Simulation summary

crystal & case & functional & remark & result \\
\hline
subsurface interstitial O under the Al/Rh-terminated RhAl(110) surface & the most weakly bound atom of an adsorbed layer of 5.3 O atoms/nm² (4 per cell), with the others left on the surface, most stable site 2.15 to 4.3 Å deep & rev-vdW-DF2 & - & vertical offset of O above the highest atoms of the clean substrate -3.13 angstrom; closest oxygen–aluminum contact distance 1.81 angstrom; closest oxygen–rhodium contact distance 2.05 angstrom; nearest-neighbor O–O distance between this atom and the rest of the layer 4.81 angstrom; Bader charge on O -1.45 e \\
α-cristobalite SiO2(101) with single silanols (one OH per surface Si) at 4.9 per nm² & reaction O-Sn(NMe2)3* → O-SnH(NMe2)2* + MeN=CH2 (β-hydride elimination; following O-H* + Sn(NMe2)4 → O-Sn(NMe2)3* + HNMe2; the grafted Sn is bonded to one O of the surface), slab model with a 1.63 nm² lateral cell & ωB97M-V//r2SCAN+rVV10 & not checked against measurements & reaction energy to separated products at the most favorable site found 1.32 eV \\